Calculated properties

HfMnSi in Pnma; r2SCAN; density: 9.26 g/cm³; energy above competing phases: -89 meV/atom; cohesive energy: 5.50 eV/atom; states at Fermi level: 0.24 per eV per atom
Gd<sub>25</sub>Rh<sub>53</sub> in P-3m1; r2SCAN (remark: the magnetic order is undecided); net moment: 2.25 μB/atom
CaNi<sub>4</sub>In in F-43m; r2SCAN; bulk modulus: 128 GPa
Sr<sub>5</sub>Ge<sub>3</sub> in I4/mcm, (112) surface; RPBE; adsorption energy of O by RPBE: -1.98 eV
CaSnF6 in P-31c, (11-20) surface, against: CdTe; HSE06, as a correction to r2SCAN+rVV10 (remark: about 0.8 eV more on a face of like energy); ionisation energy by HSE06: 11.80 eV; electron affinity by HSE06: 4.00 eV
LiCa<sub>6</sub>Mg<sub>4</sub>ScS<sub>12</sub> in C2; r2SCAN+rVV10; net moment: 0.00 μB/atom
GaSi<sub>3</sub>C<sub>3</sub>N in Pm, (011) surface; r2SCAN (remark: may be polar); surface energy: 2.51 J/m2
Hf<sub>4</sub>Ru<sub>7</sub>As<sub>6</sub> in Im-3m, (111) surface; r2SCAN (remark: on the Hf4Ru6As3 side of (111), next to Hf and Ru); energy of CH4's fragments side by side in r2SCAN: -0.20 eV